Simulation summary

At the r2SCAN meta-GGA level, MnTiNbAu (P4mm) shows a theoretical density of 9.865 g/cc, an average nearest-neighbour interatomic distance of 2.745 Å, an a-axis length of 3.265 Å, a c-axis lattice parameter of 6.200 Å and a mean distance d_avg of the 14 nearest atoms from the Mn site of 2.956 Å. At the GGA-PBEsol level, BiSbOS2 (Ima2) shows a theoretical density of 6.583 g/cc, an average nearest-neighbour interatomic distance of 2.409 Å, an a-axis length of 5.585 Å, a length of lattice vector b of 6.748 Å, a c-axis lattice parameter of 11.00 Å and a mean distance d_avg of the 2 nearest atoms from the Sb site of 2.229 Å. According to r2SCAN meta-GGA, Mg2SiGeN4 (Pc) has a theoretical density of 3.821 g/cc, an average nearest-neighbour interatomic distance of 1.839 Å, an a-axis length of 5.079 Å, a length of lattice vector b of 5.384 Å, a c-axis lattice parameter of 8.260 Å and a conventional unit cell angle β of 127.8 degrees. At the r2SCAN meta-GGA level, Mg3Hf3NiPd5 (Cmm2) shows a theoretical density of 9.730 g/cc, an average nearest-neighbour interatomic distance of 2.744 Å, an a-axis length of 4.583 Å, a length of lattice vector b of 13.77 Å, a c-axis lattice parameter of 6.487 Å and a mean nearest-neighbour (NN) distance of palladium for a coordination number of 14 of 2.998 Å.